Computed values

When Nb substituting for one Si atom at a depth of 0.5 Å in Si/Ti-terminated C54-TiSi$_2$(131) (axes a < b < c) is calculated with BEEF-vdW on rescaled rev-vdW-DF2 geometries (remark: the same calculation in rev-vdW-DF2 missed its lab check on pure metals), the ΔE$_{sub}$ (Nb from Nb(s), Si to Si(s)) is 0.34 eV and the E$_{segr}$ from a like site at 4.6 Å depth to this site (negative if exothermic) is -1.14 eV.
When indium incorporated substitutionally at one lattice site 3.4 Å into ferromagnetic nickel from its (100) surface is calculated with r2SCAN+rVV10 on rescaled rev-vdW-DF2 geometries (remark: the same calculation in rev-vdW-DF2 missed its lab check on pure metals), the formation energy of substitutional In on the Ni site relative to InH$_3$(g) − 3/2 H$_2$(g) and ferromagnetic Ni(s) is -1.67 eV and the E$_{segr}$ from a like site at 5.2 Å depth to this site (negative if exothermic) is -0.01 eV.
We ran BEEF-vdW on rescaled rev-vdW-DF2 geometries on substitutional Mg at the Si site 1.6 Å below the Ni/Si-terminated NiSi(010) surface (axes b < a < c) (remark: the same calculation in rev-vdW-DF2 missed its lab check on pure metals) and found that its ΔE$_{sub}$ (Mg from Mg(s), Si to Si(s)) is 0.70 eV and its E$_{segr}$ from a like site at 5.0 Å depth to this site (negative if exothermic) is -0.02 eV.
We ran r2SCAN+rVV10 on rescaled rev-vdW-DF2 geometries on S in place of one Ru atom 2.1 Å below the Al/Ru-terminated RuAl(110) surface (remark: the same calculation in rev-vdW-DF2 missed its lab check on pure metals; the slab may have a lower magnetic state) and found that its incorporation energy of S in place of Ru (vs. gaseous H$_2$S less H$_2$ for S, crystalline Ru for the removed atom) is 1.10 eV and its E$_{segr}$ from a like site at 4.2 Å depth to this site (negative if exothermic) is -0.46 eV.